WC run on Zr3TiC4 in Pm-3m (remark: doubtful: it includes the strain energy of another functional's geometry) finished: energy of mixing from ZrC and TiC in the Fm-3m structure = 69.17 meV/atom